At the ωB97X-D3(BJ) level, gaseous NiH(iPr-amd)⁺ (quartet, cation of: (N,N'-diisopropylacetamidinato)hydridonickel) (remark: a ground state's spin is unsure) shows a centre-to-ligand Ni–H distance of 1.516 Å, a centre-to-ligand Ni–N distance of 2.013 Å, an angle H-Ni-N of 122 deg and a N–Ni–N interatomic angle of 65 deg.